DFT results

According to optB88-vdW, a (101)-oriented Nb₃Pd₂ surface in I4/mmm, tetragonal (d_slab = 11.0 Å) has a computed VBM–CBM gap of 0.00 eV.
According to PET-OMat-S (machine-learned potential), ordered Ta₀.₈Nb₀.₂Ir in P4/mmm, tetragonal has a frequency of the lowest Γ-point optical mode (negative values denote imaginary frequencies) of 41.72 1/cm.
At the optPBE-vdW level, a (010)-oriented Ni₇Al₃ surface in C2/m, monoclinic (d_slab = 5.4 Å) (remark: doubtful: it includes the strain energy of another functional's geometry) shows a surface energy per unit area of 2.06 J m⁻².
According to PBEsol, Li incorporated on the Ti sublattice in TiS in P6₃/mmc, hexagonal (1-in-18 replacement) has a DOS near EF (about ±0.4 eV) of 0.597 states/eV per atom.